Computed values

* a-InGaZnO₄ (cooling rate 3 K/ps), O atom (bonded to 2 In, 1 Ga and 1 Zn at 2.02 to 2.20 Å), no defects, quench #3: r²SCAN with semicore states (remark: such values missed their lab check; a learned potential made the glass) quadrupole coupling C_Q of ¹⁷O 3.11 MHz